Q: What does ωB97M(2)//PBE0-D3(BJ) give for the gas-phase reaction Sc(vinyl)3 → ScH(vinyl)2 + C2H2 (remark: not checked against measurements)?
A: The reaction enthalpy at 298 K is 193.4 kJ/mol.

Q: What does PW6B95-D3(BJ)//ωB97X-D3(BJ) give for the Co(acac)2 + AlH<sub>3</sub> → CoH(acac) + AlH<sub>2</sub>(acac) ligand-transfer reaction in the gas phase (acac: acetylacetonate) (remark: not checked against measurements)?
A: The reaction enthalpy at 298 K is -69.9 kJ/mol.